First-principles data

* SiOCH, modeled as methylated amorphous SiO2 with 2.8 Si-CH3 and 1.4 OH per nm², RuO4 adsorbed on a full inhibitor layer of butyltrihydroxysilane (bound by Si(nBu)(OH)3 → SiC4H11O3* + H*; 2.8 per nm²), in-plane cell area 1.45 nm², pressure of the gas 10 Pa: transition-state theory on rev-vdW-DF2//r2SCAN+rVV10 (remark: not checked against measurements; one patch of a glass that a learned potential made; the slab may have a lower form; with estimated vibrations) common logarithm of the fraction of sites occupied by the intact molecule at equilibrium at 250 °C, disregarding reactions -8.2
* amorphous Al2O3 surface with an OH density of 7.2 nm⁻², WF6 adsorbed on a full inhibitor layer of aniline (bound by aniline + OH* → C6H6N* + H2O; 4.5 per nm²), less one molecule per cell,, in-plane cell area 1.11 nm², pressure of the gas 10 Pa: transition-state theory on HSE06-D3(BJ)//r2SCAN+rVV10 (remark: not checked against measurements; one patch of a glass that a learned potential made; the slab has a lower form; with estimated vibrations) common logarithm of the fraction of sites occupied by the intact molecule at equilibrium at 400 °C, disregarding reactions -8.9
* clean (110) facet of Mo, MoO2Cl2 adsorbed on a full inhibitor layer of benzaldehyde (bound by benzaldehyde → C7H5O* + ½ H2; 2.0 per nm²), in-plane cell area 1.54 nm², pressure of the gas 10 Pa: transition-state theory on optB88-vdW//r2SCAN+rVV10 (remark: not checked against measurements; with estimated vibrations) common logarithm of the fraction of sites occupied by the intact molecule at equilibrium at 400 °C, disregarding reactions 0.0
* bare Si0.5Ge0.5(100), with buckled dimers (p(2×2)), AsH3 adsorbed, 1.22 nm² cell, gas at 10 Pa: transition-state theory on HSE06-D3(BJ)//r2SCAN+rVV10 (remark: not checked against measurements; one random arrangement of the alloy) common logarithm of the fraction of sites occupied by the intact molecule at equilibrium at 250 °C, disregarding reactions -1.2
* clean (110) facet of W, bis(acetylacetonato)dioxomolybdenum adsorbed, in-plane cell area 1.48 nm², pressure of the gas 10 Pa: transition-state theory on optB88-vdW//r2SCAN+rVV10 (remark: not checked against measurements; the adsorbed molecule has a nearly broken bond) common logarithm of the fraction of sites occupied by the intact molecule at equilibrium at 250 °C, disregarding reactions 0.0
* amorphous HfO2 surface with an OH density of 6.7 nm⁻², (cyclopentadienyl)trimethoxohafnium adsorbed, in-plane cell area 1.19 nm², pressure of the gas 10 Pa: transition-state theory on optB88-vdW//r2SCAN+rVV10 (remark: not checked against measurements; one patch of a glass that a learned potential made) common logarithm of the fraction of sites occupied by the intact molecule at equilibrium at 250 °C, disregarding reactions 0.0
* bare (100) face of TiN, bis(cyclopentadienyl)dihydridomolybdenum adsorbed on a full inhibitor layer of acetic acid (bound by AcOH → C2H3O2* + ½ H2; 5.6 per nm²), less one molecule per cell,, in-plane cell area 1.78 nm², pressure of the gas 10 Pa: transition-state theory on optB88-vdW//r2SCAN+rVV10 (remark: not checked against measurements; with estimated vibrations) common logarithm of the fraction of sites occupied by the intact molecule at equilibrium at 250 °C, disregarding reactions -1.3
* NH2/NH-terminated amorphous Si3N4 (4.3 NH2/nm², 4.3 NH/nm²), Mo(CO)6 adsorbed on a full inhibitor layer of trichloro(propyl)silane (bound by Si(nPr)Cl3 + H* → SiC3H7Cl2* + HCl; 2.6 per nm²), less one molecule per cell,, in-plane cell area 1.16 nm², pressure of the gas 10 Pa: transition-state theory on HSE06-D3(BJ)//r2SCAN+rVV10 (remark: not checked against measurements; one patch of a glass that a learned potential made; the slab has a lower form; with estimated vibrations) common logarithm of the fraction of sites occupied by the intact molecule at equilibrium at 250 °C, disregarding reactions -7.8